Simulation summary

formula	case	method	remark	result
Mo(321) with adsorbed SiH2Br	-	rev-vdW-DF2	-	q_ads (Bader) -0.66 e; adsorption-induced work function shift Δφ for a surface area of 1.11 nm² per adsorbate 0.04 eV; ω_max of the adsorbate (harmonic) 1403 cm-1
SiMe3Cl adsorbed on bare rutile SnO2(110)	adsorbed as the whole molecule, 0.78 per square nanometre	r2SCAN+rVV10	at best metastable, as a reacted form is lower in r2SCAN+rVV10	adsorbate net charge from Bader analysis 0.14 e; adsorbate-induced shift of the vacuum level -1.24 eV
TiI2 on the Si-terminated (111) surface of C54-phase TiSi2	-	rev-vdW-DF2	-	q_ads (Bader) 0.30 e; adsorption-induced work function shift Δφ for a surface area of 1.36 nm² per adsorbate 0.33 eV; ω_max of the adsorbate (harmonic) 267 cm-1
SiH2(NHtBu)2 adsorbed on α-cristobalite SiO2(101) with 2.4 OSiMe3 and 2.4 OH per nm²	adsorbed as the whole molecule, 0.61 per square nanometre	r2SCAN+rVV10	distant slab atoms move, so it may depend on the cell's size; one of several forms of this termination	adsorbate net charge from Bader analysis 0.02 e; adsorbate-induced shift of the vacuum level -0.08 eV
WCl5 adsorbate on TiN(111) capped with a saturated NH layer in place of the next N layer	adsorbed as the whole molecule, 1.08 per square nanometre	r2SCAN+rVV10	an idealized termination	adsorbate net charge from Bader analysis -0.76 e; ΔWF on adsorption 2.66 eV; adsorbate spin magnetic moment from Hirshfeld partitioning (absolute value) 1.87 μ_B
ZnEt2 adsorbed on bare anatase TiO2(101)	adsorbed as the whole molecule, 0.52 per square nanometre	r2SCAN+rVV10	-	adsorbate net charge from Bader analysis 0.12 e; adsorbate-induced shift of the vacuum level -0.18 eV
AlCl3 on the bare 4H-SiC(11-20) surface	adsorbed as the whole molecule, 0.93 per square nanometre	r2SCAN+rVV10	-	adsorbate net charge from Bader analysis -0.02 e; adsorbate-induced shift of the vacuum level 0.08 eV
Al/Co-terminated CoAl(110) with adsorbed CH3N(C)CHCH2N(CH2)CH2	-	rev-vdW-DF2	-	q_ads (Bader) -1.61 e; adsorption-induced work function shift Δφ for a surface area of 0.91 nm² per adsorbate -1.38 eV; ω_max of the adsorbate (harmonic) 3031 cm-1
Ru(0001) with adsorbed CF3C(O)2CHC(CF3)O	-	rev-vdW-DF2	-	q_ads (Bader) -1.67 e; adsorption-induced work function shift Δφ for a surface area of 1.59 nm² per adsorbate 0.40 eV; ω_max of the adsorbate (harmonic) 3050 cm-1
Al/Ni-terminated NiAl(110) with adsorbed CH2CHNH	-	rev-vdW-DF2	-	q_ads (Bader) -0.94 e; adsorption-induced work function shift Δφ for a surface area of 0.94 nm² per adsorbate -0.72 eV; ω_max of the adsorbate (harmonic) 3334 cm-1
Hf(NEt2)4 adsorbed on β-Si3N4(0001) with 6.0 F and 6.0 NH per nm²	adsorbed as the whole molecule, 0.67 per square nanometre	r2SCAN+rVV10	-	adsorbate net charge from Bader analysis 0.06 e; adsorbate-induced shift of the vacuum level -0.02 eV
atomic N adsorbed on bare Co(0001)	coverage 1.19 per nm²	r2SCAN+rVV10	-	adsorbate net charge from Bader analysis -1.02 e; ΔWF on adsorption 0.06 eV; adsorbate spin magnetic moment from Hirshfeld partitioning (absolute value) 0.15 μ_B